Simulation summary

crystal & case & method & remark & result \\
\hline
Al-N bond-breaking step in wet etching of AlN (modeled by the AlCl2(H2O)-NH2 cluster) by liquid water & extra explicit H2O: 3, medium: pure water, reaction: hydrolysis & LC-ωPBE-D3(BJ)/SMD//B3LYP-D4 & this method missed its lab check; the metal has fewer neighbors than in many solids, so may react far more easily than its film; the metal may hold too few waters; ωB97M-V's barriers on metals are below measured ones & Gibbs energy barrier at 25 °C (largest rise from the reactants or any minimum reached first) 35.5 kJ/mol; log10 of the Eyring rate per bond in s⁻¹ (25 °C, in pure water) 6.6 \\
cleavage of the Ti–O bond by H$_{2}$SO$_{4}$ in water for the Ti(OH)$_{3}$-OTi(OH)$_{3}$ cluster model of TiO$_{2}$ & 3 additional explicit water molecules, 1 M preassociated etchant, incoming ligand binds to the metal first & r2SCAN-D4/SMD//B3LYP-D4 & this method missed its lab check; the metal has fewer neighbors than in many solids, so may react far more easily than its film; the metal may hold too few waters; ωB97M-V's barriers on metals are below measured ones; forms with a further bridge, which can be much lower, were left out & Gibbs energy barrier at 25 °C (largest rise from the reactants or any minimum reached first) 36.5 kJ/mol; log10 of the Eyring rate per bond in s⁻¹ (25 °C, 1 mol/L of preassociated etchant) 6.4 \\
cleavage of the Si–O bond by aqueous F⁻ in the Si(OH)$_{2}$F-OSi(OH)$_{3}$ cluster model of SiO$_{2}$ & +1 explicit H2O, [etchant] = 1 M, associative route & PBE0-D3(BJ)/SMD//B3LYP-D4 & this method missed its lab check; with so few waters the barrier may be far off & Gibbs energy barrier at 25 °C (largest rise from the reactants or any minimum reached first) 65.4 kJ/mol; log10 of the Eyring rate per bond in s⁻¹ (25 °C, 1 mol/L of etchant) 1.3 \\
hydrolytic cleavage of the germanium–silicon bond of the SiGe model compound Ge(SiH$_{3}$)(OH)F-SiH$_{3}$ by H2O in an aqueous medium & associative reaction in pure water with 3 more waters included explicitly & ωB97M-V/C-PCM//B3LYP-D4 & this method missed its lab check; ωB97M-V's barriers for Ge and SiGe are far above those from measured etch rates & Gibbs energy barrier at 25 °C (largest rise from the reactants or any minimum reached first) 169.3 kJ/mol; log10 of the Eyring rate per bond in s⁻¹ (25 °C, in pure water) -16.9 \\
aqueous oxidation of the Si-P bond of Si(OH)3-PH2 (a cluster model of phosphorus-doped silicon) by HO2⁻ & 3 additional explicit waters, etchant concentration 1 mol L⁻¹, via a stepwise oxidation mechanism, not the lowest route located & ωB97M-V/SMD//B3LYP-D4 & this method missed its lab check & Gibbs energy barrier at 25 °C (largest rise from the reactants or any minimum reached first) 58.8 kJ/mol \\
Ge-Si bond oxidation in an aqueous medium with HO$_{2}$⁻ as the oxidant (SiGe represented by a Ge(OH)$_{2}$F-SiH$_{3}$ cluster) & 3 additional explicit waters, etchant concentration 1 mol L⁻¹, via a stepwise oxidation mechanism, not the lowest route located & ωB97M-V/C-PCM//B3LYP-D4 & this method missed its lab check; rough, as a constrained structure stands in for a saddle; ωB97M-V's barriers for Ge and SiGe are far above those from measured etch rates & Gibbs energy barrier at 25 °C (largest rise from the reactants or any minimum reached first) 88.8 kJ/mol \\
Ge-H bond of GeH$_{3}$-H broken by aqueous HF$_{2}$⁻ in the presence of NH$_{4}$⁺ & direct reaction with 1 M pre-associated etchant without forming an adduct, 3 extra explicit solvent waters & PBE0-D3(BJ)/SMD//B3LYP-D4 & this method missed its lab check; ωB97M-V's barriers for Ge and SiGe are far above those from measured etch rates & Gibbs energy barrier at 25 °C (largest rise from the reactants or any minimum reached first) 121.5 kJ/mol; log10 of the Eyring rate per bond in s⁻¹ (25 °C, 1 mol/L of preassociated etchant) -8.5 \\
cleavage of the Y–O bond by H$_{3}$PO$_{4}$ in water for the YF$_{2}$(H$_{2}$O)-OY(OH)$_{2}$(H$_{2}$O) cluster model of Y$_{2}$O$_{3}$ & 3 additional explicit H₂O, etchant at 1 mol L⁻¹, path starting with binding of the new group at the metal center & PBE0-D3(BJ)/SMD//B3LYP-D4 & this method missed its lab check; rough, as its top isn't a saddle; the metal has fewer neighbors than in many solids, so may react far more easily than its film; the metal may hold too few waters; ωB97M-V's barriers on metals are below measured ones; forms with a further bridge, which can be much lower, were left out & Gibbs energy barrier at 25 °C (largest rise from the reactants or any minimum reached first) 31.0 kJ/mol; log10 of the Eyring rate per bond in s⁻¹ (25 °C, 1 mol/L of etchant) 7.4 \\
rupture of the Si–N bond of SiH(OH)$_{2}$-NHSiH$_{3}$ (a molecular model of silicon nitride) by the HF$_{2}$⁻ anion together with the NH$_{4}$⁺ cation in water & 3 extra explicit H2O, [preassociated etchant] = 1 M, associative alternative to the lowest-energy path found & ωB97M-V/SMD//B3LYP-D4 & this method missed its lab check; ωB97M-V's Si-N barriers are far below those from measured etch rates & Gibbs energy barrier at 25 °C (largest rise from the reactants or any minimum reached first) 52.3 kJ/mol \\
the aqueous cleavage of the Si-Br bond of Si(SiH3)3-Br (a cluster model of silicon after a halogen's etch) by HF & 1 further explicit water, etchant at 1 mol/L, associative path & r2SCAN-D4/SMD//B3LYP-D4 & this method missed its lab check & Gibbs energy barrier at 25 °C (largest rise from the reactants or any minimum reached first) 36.1 kJ/mol; log10 of the Eyring rate per bond in s⁻¹ (25 °C, 1 mol/L of etchant) 6.5 \\
aqueous cleavage of the Si-O bond of Si(OH)3-OAl(OH)3⁻ (a cluster model of a silicate of Al) by F⁻ & 3 additional explicit H₂O, etchant at 1 mol L⁻¹, alternative pathway (associative) rather than the lowest found & ωB97M-V/C-PCM//B3LYP-D4 & this method missed its lab check; continuum solvation is poor at so high a charge; the metal has fewer neighbors than in many solids, so may react far more easily than its film; the metal may hold too few waters; forms with a further bridge, which can be much lower, were left out & Gibbs energy barrier at 25 °C (largest rise from the reactants or any minimum reached first) 90.3 kJ/mol \\
SiF$_{3}$-SiH$_{3}$ + ClO⁻ reaction in water (Si–Si bond oxidation, silicon cluster model) & 3 additional explicit waters, etchant concentration 1 mol L⁻¹, via a stepwise oxidation mechanism, not the lowest route located & LC-ωPBE-D3(BJ)/SMD//B3LYP-D4 & this method missed its lab check; rough, as a constrained structure stands in for a saddle; only the oxidant's O transfer was searched, and its Cl transfer may be much faster & Gibbs energy barrier at 25 °C (largest rise from the reactants or any minimum reached first) 65.1 kJ/mol \\
the aqueous cleavage of the Si-Si bond of SiF3-SiH2PH2 (a cluster model of phosphorus-doped silicon) by OH⁻ & 3 further explicit waters, etchant at 1 mol/L, associative path & DLPNO-CCSD(T)/CBS//B3LYP-D4 plus ωB97M-V/SMD solvation & this method missed its lab check & Gibbs energy barrier at 25 °C (largest rise from the reactants or any minimum reached first) 70.1 kJ/mol; log10 of the Eyring rate per bond in s⁻¹ (25 °C, 1 mol/L of etchant) 0.5 \\
H$_{3}$O⁺-assisted cleavage of the Si–O bond by H$_{3}$PO$_{4}$ in water for the Si(OH)$_{3}$-OSi(OH)$_{3}$ cluster model of SiO$_{2}$ & with 3 extra water molecules treated explicitly, 1 mol L⁻¹ preassembled etchant, via an associative pathway & LC-ωPBE-D3(BJ)/SMD//B3LYP-D4 & this method missed its lab check & Gibbs energy barrier at 25 °C (largest rise from the reactants or any minimum reached first) 68.6 kJ/mol; log10 of the Eyring rate per bond in s⁻¹ (25 °C, 1 mol/L of preassociated etchant) 0.8 \\
cleavage by H$_{3}$PO$_{4}$ in water of the Si-O bond of the Si(OH)-O corner of a Si$_{4}$O$_{6}$ cage, the remaining corners bearing H (cluster model for SiO$_{2}$) & 3 added explicit waters, c(etchant) = 1 mol/L, along the associative path & r2SCAN-D4/SMD//B3LYP-D4 & this method missed its lab check & Gibbs energy barrier at 25 °C (largest rise from the reactants or any minimum reached first) 43.2 kJ/mol; log10 of the Eyring rate per bond in s⁻¹ (25 °C, 1 mol/L of etchant) 5.2 \\
H$_{2}$O$_{2}$/NH$_{3}$ oxidation of the Ge-Ge bond in GeH(GeH$_{3}$)(OH)-GeH$_{3}$, a cluster model of germanium, in water & stepwise oxidation, alternative to the lowest path found, 3 added explicit waters, 1 M preassembled etchant & PBE0-D3(BJ)/SMD//B3LYP-D4 & this method missed its lab check; ωB97M-V's barriers for Ge and SiGe are far above those from measured etch rates & Gibbs energy barrier at 25 °C (largest rise from the reactants or any minimum reached first) 99.2 kJ/mol \\